First-principles data

crystal	functional	remark	equilibrium interfacial distance d$_0$ [Å]
BaO-terminated BaTiO$_3$(001)–Pt$_3$Sn(111) interface	r2SCAN+rVV10	the interface didn't stay intact	2.75